At the r²SCAN level, InPt$_{2}$ [P6$_{3}$/mmc, no. 194] ((0001) plane strained biaxially by -2%) shows a strain along the (0001) plane normal of 1.537 %.

According to r²SCAN, AsC$_{2}$Hf$_{4}$Se [P$\bar{6}$m2, no. 187] ((0001) plane strained biaxially by -2.25%) has a strain along the (0001) plane normal of 1.591 %.

At the HSE06 level, F$_{6}$MgMo [P$\bar{3}$1c, no. 163] ((0001) plane strained biaxially by -1.6%) shows a strain along the (0001) plane normal of 0.653 %.

According to HSE06, Al$_{2}$As$_{3}$Ga [P3m1, no. 156] ((0001) plane strained biaxially by +3.6%) has a strain along the (0001) plane normal of -1.688 %.

At the HSE06 level, Cd$_{3}$Hg$_{2}$Te$_{6}$Zn [P3m1, no. 156] ((0001) plane strained biaxially by +0.8%) shows a strain along the (0001) plane normal of -0.544 %.

At the r²SCAN+D3(BJ) level, Pt5SSe8Te [P3m1] (+1.5% biaxial strain in the (0001) plane) shows a strain along the (0001) plane normal of -3.604 %.

According to rev-vdW-DF2, HfS$_{8}$Sn$_{2}$V [P3m1, no. 156] ((0001) plane strained biaxially by -0.5%) has a strain along the (0001) plane normal of 0.342 %.

At the PBEsol level, CrN$_{3}$VZr [P3m1, no. 156] ((0001) plane strained biaxially by +0.75%) shows a strain along the (0001) plane normal of -0.611 %.

According to HSE06, Al$_{3}$As$_{7}$Ga$_{3}$In [R3m, no. 160] ((0001) plane strained biaxially by -2.25%) has a strain along the (0001) plane normal of 1.109 %.

At the r²SCAN+D3(BJ) level, S$_{3}$Se$_{2}$TeZr$_{3}$ [P3m1, no. 156] ((0001) plane strained biaxially by +1.6%) shows a strain along the (0001) plane normal of -0.838 %.

According to r²SCAN, Ni3Sn-type InTi$_{3}$ ((0001) plane strained biaxially by -0.5%) has a strain along the (0001) plane normal of 0.287 %.

At the PBEsol level, CoPd$_{5}$ [R32, no. 155] ((0001) plane strained biaxially by -1%) shows a strain along the (0001) plane normal of 0.866 %.

At the r²SCAN level, Hg$_{3}$SSe$_{5}$Zn$_{3}$ [P3m1, no. 156] ((0001) plane strained biaxially by +3.6%) shows a strain along the (0001) plane normal of -2.588 %.

According to r²SCAN, Ge4Si7C [P3m1] (+0.75% biaxial strain in the (0001) plane) has a strain along the (0001) plane normal of -0.275 %.

At the r²SCAN level, SrMgAg2In2 [P-3m1] (+1% biaxial strain in the (0001) plane) shows a strain along the (0001) plane normal of -0.537 %.

According to r²SCAN+D3(BJ), NbS$_{4}$Se$_{4}$W$_{3}$ [P$\bar{6}$m2, no. 187] ((0001) plane strained biaxially by -1%) has a strain along the (0001) plane normal of 0.369 %.

At the r²SCAN level, InSc3N4 [R3m] (+1.2% biaxial strain in the (0001) plane) shows a strain along the (0001) plane normal of -0.948 %.

At the r²SCAN level, MgPb$_{3}$S$_{3}$Se [R3m, no. 160] ((0001) plane strained biaxially by +1.5%) shows a strain along the (0001) plane normal of -1.393 %.

At the HSE06 level, BaNiF6 [R-3m] (+1.5% biaxial strain in the (0001) plane) shows a strain along the (0001) plane normal of -0.777 %.

According to r²SCAN, Sn7S2Se2Te3 [R-3m] (+1.2% biaxial strain in the (0001) plane) has a strain along the (0001) plane normal of -1.249 %.

According to HSE06, CaO$_{2}$Sr [R$\bar{3}$m, no. 166] ((0001) plane strained biaxially by -2%) has a strain along the (0001) plane normal of 1.145 %.

At the HSE06 level, Mg$_{7}$S$_{5}$Se$_{2}$ [R$\bar{3}$m, no. 166] ((0001) plane strained biaxially by -0.8%) shows a strain along the (0001) plane normal of 0.429 %.

At the PBEsol level, Fe7Ni2 [P-3m1] (+1.2% biaxial strain in the (0001) plane) shows a strain along the (0001) plane normal of -0.673 %.

According to r²SCAN, Au$_{4}$In$_{3}$Sb$_{2}$Sn$_{3}$ [R3m, no. 160] ((0001) plane strained biaxially by +0.5%) has a strain along the (0001) plane normal of -0.828 %.